| compound | space group | system | theory | result | measured |
|---|---|---|---|---|---|
| monoclinic WMoS2Te2 | Cm, #8 | two-dimensional crystal, 2 ML | r²SCAN+rVV10 | calculated smallest direct gap 1.163 eV | - |
| trigonal Ti2HfCN2 | P3m1, #156 | - | PET-MAD-S 1.6 (machine-learned potential) | elastic constant C44 190.7 GPa; Poisson's ratio (Hill average) 0.221 | - |
| TaW | - | (100) slab, approximately 11 Å thick | rev-vdW-DF2 | work function 4.27 eV | - |
| monoclinic Si2CGe | Cm, #8 | (010)-oriented surface, 5.1-Å-thick slab | GGA-PBEsol | mean distance to the nearest neighbour 1.997 Å; distance between the film's outermost nuclei 4.575 Å; shortest distance between two atoms 1.794 Å | - |
| mercuric telluride (HgTe) | - | (110) slab, approximately 7 Å thick, with Se on the outermost Te sites | r2SCAN meta-GGA | ionization energy 5.60 eV | - |
| orthorhombic hafnium orthosilicate (HfSiO4) | Cmmm, #65 | (010)-oriented surface, 16.3-Å-thick slab | GGA-PBEsol | electron affinity 5.72 eV | - |
| tetragonal silicon dioxide (SiO2) | I-4, #82 | (110)-oriented surface, 12.5-Å-thick slab | PBE+D3(BJ) | electron affinity 4.42 eV | SiO2 (amorphous): electron affinity 0.9 eV (298 K) |
| YSeH | P-6m2 | (11-20) surface, 5.7 Å film | LAK | electron affinity 3.05 eV | - |